Calculated properties

NbRu (space group P4/mmm), at 6 GPa by PBEsol => a-axis lattice constant 3.008 angstrom, length of lattice vector c 3.340 angstrom, mass density 10.66 g/cm³, average distance from each atom to its closest neighbor 2.704 angstrom, d_min(Ru–first shell) 2.704 angstrom, maximum distance from Ru to its first-shell neighbors 3.340 angstrom; vs experimental value: NbRu (β' martensite, tetragonal, P4/mmm) at ambient pressure: a = 3.106 Å (intermediate-temperature phase)
trigonal Cu2InAlO4 (space group No. 164) by PBE => a-axis lattice constant 3.111 angstrom, length of lattice vector c 11.67 angstrom, mass density 5.654 g/cm³, average distance from each atom to its closest neighbor 1.920 angstrom, d_min(In–first shell) 2.156 angstrom, maximum distance from In to its first-shell neighbors 2.156 angstrom